Formula; System; Theory; Remark; Wiberg index of the developing Ga···Br bond
GaP model cluster Ga(OH)2(H2O)-PH2 at the first transition state of its gallium–phosphorus bond cleavage by HBr in aqueous medium; "3 further explicit waters, etchant at 1 mol/L, its parts already together, a path on which the metal first binds the new group; at this point: Ga-Br forms"; ωB97M-V/SMD//B3LYP-D4; the vibrations don't confirm a saddle; 0.24